| Compound | Symmetry | Case | Theory | Mean initial-state estimate of the Ag 3d5/2 binding energy [eV] | Range of the initial-state estimates of Ag 3d5/2 over the sites [eV] |
|---|---|---|---|---|---|
| orthorhombic Ag$_{2}$GeO$_{3}$ (silver metagermanate) | P2$_{1}$2$_{1}$2$_{1}$, #19 | element: Ag | r²SCAN, initial state alone | 365.95 | 0.13 |